{"formula": "clean (001)-oriented monoclinic HfO₂ surface", "case": "F atom (bonded to C; F-C 1.43 Å; one of 2 alike) of intact adsorbed hexafluorobutadiene, coverage = 0.95/nm2", "xc": "PBEsol ΔSCF on r2SCAN+rVV10 geometries", "remark": "not checked against measurements; the surface is metastable, as it has a lower form; at best metastable, as a reacted form is lower; a bond of the surface opens", "ΔBE F 1s vs. gaseous C₄F₆ reference averaged over 2 F atoms bonded to C [eV]": -2.85}